Within PET-OMat-S (machine-learned potential), Co3Cu2 (P3m1) (biaxially strained by +2% in the (0001) plane, cell otherwise fixed) is found to have an E(ε) − E(0) of 10.96 meV atom⁻¹ and a mean biaxial stress (tension positive) of 7.524 GPa.

Na2TeO3 (Pma2) (+0.75% uniaxial strain along [100]) was studied in PBEsol, where its reciprocal of the direction-averaged inverse hole effective mass equals 1.789 mₑ, its E(ε) − E(0) equals 0.255 meV atom⁻¹ and its uniaxial stress (tension positive) equals 0.644 GPa.

AlAs3Ga2 (Imm2) (-0.8% (001) biaxial strain) was studied in PBEsol, where its first-shell Al bond distance (max.) equals 2.454 Å and its strain perpendicular to the (001) plane equals 0.768 %.

Within LDA, MgO6Zn5 (P31m) (+2% (10-10) biaxial strain) is found to have a calculated minimum direct band gap of 1.233 eV.